Calculated properties

1. the reaction Al(CH3CH(CH2)CH3)3Cl* → Al(CH3CH(CH2)CH3)3* + Cl* on Al/Cu-terminated η2-CuAl(001) (axes b < c < a): rev-vdW-DF2 (remark: this method missed its lab check) activation barrier from the adsorbed reactant 0.61 eV
2. otherwise H-terminated (111) face of diamond, reaction PH2* → PH* + H* (decomposition of an adsorbed fragment; the group's H moves to a surface C atom that is two bonds from its site) at two neighbouring top atoms (C-PH2 and bare C), A_cell = 0.88 nm²: rev-vdW-DF2//r²SCAN+rVV10 (remark: r2SCAN+rVV10 missed its lab check on barriers) activation barrier 0.21 eV, reverse barrier 1.02 eV
3. HfO2 (polar orthorhombic Pca2₁) doped with Gd on 12.5% of the cation sublattice and charge-balanced by vacancies on 3.12% of O sites, (111) film, εxx = εyy = 0%, single SQS cell (Hf28Gd4O62): r²SCAN+rVV10 mean Born effective charge of Gd 4.00 e, mean Born effective charge of Hf 5.14 e, mean Born effective charge of O -2.58 e
4. oxygen interstitial (O_i) in a-In-Ga-Zn-O with In:Ga:Zn = 2:1:2, relative to (1/2)O2 with EF at the CB minimum, site whose relaxed q = 0 state is a peroxy group, bonds in Å: first O to Zn 1.95 and In 2.14, second O to In 2.17 and 2.34: HISS (remark: a learned potential made the glass; not checked against measurements, and a related check on crystals missed; one site in one model) formation energy (charge -2) -1.25 eV
5. reactant complex of the gas-phase ligand exchange Cu(iPr-amd) + SiCl4 → CuCl + SiCl3N(C(CH3)(NCH(CH3)2))(CH(CH3)2), singlet; iPr-amd: N,N'-diisopropylacetamidinate: PW6B95-D3(BJ)//ωB97X-D3(BJ) (remark: not checked against measurements) enthalpy at 298 K relative to the separated reactants -57.6 kJ/mol
6. hydroxylated bixbyite In2O3(111), with 3.4 bridging OH per nm², surface O atom (bonded to 3 In, and to Si of the adsorbate; 0.3 Å below the adsorbate-free surface's top heavy atom) beside the adsorbed product of the step O-H* + Si2Cl6 → O-Si(SiCl3)Cl2* + HCl (SiCl3 = trichlorosilyl), coverage 0.56 per nm²: r²SCAN ΔSCF on r²SCAN+rVV10 geometries (remark: its lab check passed, but had no case like this; the product may have lower forms) core-level O 1s binding energy (from the vacuum level of the adsorbate-free surface, calibrated to one measured line) 535.20 eV, core-level O 1s binding-energy shift (relative to the substrate's own line) 1.33 eV, initial-state part of the O 1s shift (relative to the substrate's own line) 0.74 eV, final-state (screening) part of the O 1s shift (relative to the substrate's own line) 0.59 eV
7. hydroxylated m-ZrO2(-111) (4.5 bridging OH nm⁻²), reaction O-H* + AlMe2(OiPr) → O-AlMe(OiPr)* + CH4 (first ligand exchange), A_cell = 1.33 nm²: RPBE//r²SCAN+rVV10 (remark: not checked against measurements; includes a rearrangement of the surface) adsorption energy before reaction (negative if bound) -0.97 eV
8. amorphous indium gallium zinc oxide with an atomic ratio of In:Ga:Zn = 1:3:2, O atom (bonded to 2 Ga and 1 Zn at 1.84 to 1.97 Å), defect-free, melt-quenched sample 6: DFT (r2SCAN) (remark: such values missed their lab check; a learned potential made the glass) quadrupole coupling C_Q of ¹⁷O 4.88 MHz, field-gradient asymmetry η 0.37
9. TiN(111)/o-Hf0.5Zr0.5O2/TiN(111) capacitor with 5.6 excess O atoms/nm², added N atom (bonded to 3 Ti at 2.00 to 2.29 Å and 2 Zr at 2.16 to 2.39 Å; 1.4 Å outside the electrode's outer plane that the polarization points away from) at interstitial N (1.4 Å outside the electrode's outer plane that the polarization points away from) in a stack: LAK ΔSCF on r²SCAN geometries (remark: atoms' shifts narrowly missed their lab check; one small model of the interface; the oxide has a head-to-head domain wall; includes a wider rearrangement of the stack; atoms move off their sites) core-level N 1s binding energy (from the Fermi level, calibrated to one measured line) 396.43 eV, core-level N 1s binding-energy shift (relative to the mean line inside the electrode without the defect) -0.47 eV
10. amorphous SiO2 with 4.1 × 10¹⁴ F atoms/cm², etch step (*O)2SiF2 + HF(g) + H2O(g) → (*O)SiF3 + *OH + H2O(g) (HF breaking the Si-O back bond, with H2O as the proton's relay; once the site has reacted with 1 HF), Si center, neighbors before reaction F (1.56 Å), F (1.57 Å), O (1.60 Å) and O (1.60 Å), scission of the 1.60 Å bond, 1.45 nm² cell: HSE06-D3(BJ)//r²SCAN+rVV10 with a CCSD(T) cluster correction (remark: not checked against measurements; one patch of a glass that a learned potential made; one site of one small amorphous model; the surface is metastable, as it has a lower form) co-adsorption energy of both molecules before reaction (negative if bound) -0.81 eV, reaction energy (from the separated reactants to the separated products) -0.60 eV, reaction energy (from the separated reactants to the adsorbed products, before desorption) -1.06 eV, desorption energy of the gaseous product 0.47 eV
11. S diffusion along the Σ5 (210)[001] symmetric tilt grain boundary in fcc Rh: DFT (PBEsol) (remark: the same calculation in r2SCAN missed its lab check) energy of the substitutional S above the most stable state of S there 0.00 eV, energy of the pair of substitutional S and a vacancy on Rh sites above the most stable state of S there 0.98 eV, energy of the S interstitial or interstitialcy above the most stable state of S there 0.06 eV
12. hydroxylated wurtzite ZnO(0001), with 5.6 bridging OH per nm², C atom (in C2H6Al; bonded to 3 H and Al; C-Al 2.02 Å) of reacted AlMe3 (split into C2H6Al (on O) and CH3 (on Zn)), coverage 0.92 per nm²: HSE06 ΔSCF on r²SCAN+rVV10 geometries (remark: its lab check passed, but had no case like this; the slab has an unscreened polarization field; the slab's own field lowers the top's lines by roughly 0.2 eV against the substrate's; other products may be lower) core-level C 1s binding energy (from the vacuum level of the adsorbate-free surface, calibrated to one measured line) 286.68 eV
13. Hf0.5Zr0.5O2 (polar orthorhombic Pca2₁) doped with Sr on 3.12% of the cation sublattice and charge-balanced by vacancies on 1.56% of O sites, (111) epitaxial film, -3% biaxial strain, alloy modeled by one Zr16Hf15SrO63 SQS, polarization reversal of 32 formula units along the lowest path found without constraints: HSE06 on r²SCAN+rVV10 geometries (remark: not checked against measurements) switching barrier 24.7 meV per formula unit
14. gaseous CrO2(NEtMe)2, name: bis(ethylmethylamido)dioxochromium: ωB97X-D3(BJ) Cr-O distance (center to ligand) 1.559 Å, Cr-N distance (center to ligand) 1.797 Å, N-Cr-N angle 110 degrees, smallest N-Cr-O angle 107 degrees, largest N-Cr-O angle 108 degrees, O-Cr-O angle 117 degrees
15. thermal ALD process for CoSi2 with CoCl2 as the first precursor and SiH4 as the second reactant on Co- and Si-co-terminated CoSi2(110), doses: 10 Pa for 2 s then 100 Pa for 10 s, with 5 s purges: a mean-field microkinetic model on optB88-vdW//rev-vdW-DF2 (worse than guessing on published processes) (remark: this model missed its lab check; growth may be false or begin too cold, as the functionals may put it too far downhill; growth from the precursor alone may be false; unlimited, CVD-like growth from an endless supply of gas, with solid CoCl2 favoured; the amount may depend on the film's assumed reach) net Co growth per cycle (200 °C) 51 atoms/nm², net Si growth per cycle (200 °C) 100 atoms/nm²
16. shorted FeCAP made of (111)-oriented Pca21 Hf0.5Zr0.5O2 and Ru(0001) electrodes, 6 cation planes thick, ordered alloy, hcp Ru strained to fit the film, abrupt single-domain model, polarization relative to cubic fluorite, Al replacing the metal in the top electrode's first plane, P pointing away from the top interface: TASK on r²SCAN+rVV10 geometries (remark: not checked against measurements) shift of the top interface's electron barrier from the unmodified interface's -0.66 eV